Computed values

crystal  symmetry  case  functional  result
19H-SiC  P3m1  +2.4% biaxial strain in the (0001) plane  GGA-PBE  lattice strain Δd/d$_0$ of the (0001) planes -0.428 %
ordered HgSe$_{0.75}$S$_{0.25}$  #215  +2.4% biaxial strain parallel to (001)  Stillinger-Weber (force field)  strain energy 6.223 meV atom⁻¹; direction-averaged in-plane stress σ$_{ip}$ (positive for tension) 1.495 GPa
CaTaO3  Pm-3m  -  GGA-PBEsol  incompressibility 203 GPa
CGeSiSn  #25  pressure: 8 GPa  PBE+D3  electronic DOS in a window of about ±0.2 eV centered on the Fermi energy 0.242 states/eV per atom; average band velocity magnitude at E$_F$ 9.034 10⁵ m/s